Calculated properties

[DFT (PBEsol)] PdSe2, slab model of the (11-20) surface, thickness of about 8 Å, with substitution of the outermost Pd by Mo: average DOS within approximately ±0.2 eV of the Fermi level = 0.699 states/eV per atom
[DFT (PBEsol)] Hf4Se (100) surface (I-42d), 16.5 Å slab: surface energy = 1.7 J/m2
[AM05] ordered Sn0.25Ge0.75S0.25Te0.25Se0.5 (Pm): volume = 24 Å3/atom
[DFT (PBEsol)] PdRh2S4 (I41/amd), neutral V_Rh defect, 28-atom simulation cell: average DOS within approximately ±0.4 eV of the Fermi level = 0.593 states/eV per atom
[DFT (PBEsol)] Mn2Ta3W (101) surface (P4/mmm), 11.7 Å slab: average DOS within approximately ±0.2 eV of the Fermi level = 0.807 states/eV per atom, spin polarisation near the Fermi level = -0.92 %, maximum local spin moment = 3.139 μB
[DFT-LDA] NbTi (110) surface (Pm-3m), 4.6 Å slab: average DOS within approximately ±0.2 eV of the Fermi level = 1.575 states/eV per atom
[r2SCAN+SOC] Ba5Ca (P4/mmm), neutral V_Ba defect (next to 8 Ba), calcium-rich, 24 atoms/cell (remark: doubtful: it includes the strain energy of another functional's geometry): ΔE_f = 1.2 eV
[SG4] Mo5TaW (I4mm): average DOS within approximately ±0.4 eV of the Fermi level = 0.491 states/eV per atom
[MS0] A15 Mo3Al (Pm-3n), Re substituting for Mo, 1 in 24 (remark: doubtful: it includes the strain energy of another functional's geometry): substitution energy E_sub = 0.1 eV
[hybrid DFT (HSE06)] BaRuY3, slab model of the (001) surface, about 13 Å thick, orientation given in the ordered crystal's axes, with lanthanum in place of the outermost barium: average DOS within approximately ±0.2 eV of the Fermi level = 0.650 states/eV per atom, spin polarisation near the Fermi level = 31.71 %, maximum local spin moment = 0.699 μB
[vdW-DF-C09] NbW8, slab model of the (100) surface, thickness of about 10 Å, with substitution of the outermost W by Ta: theoretical bandgap energy = 0.0 eV
[DFT (PBEsol)] Ga7Pt2Sc (Fmmm), Sn_Ga defect (12-fold site), 1 out of 21: average DOS within approximately ±0.4 eV of the Fermi level = 0.280 states/eV per atom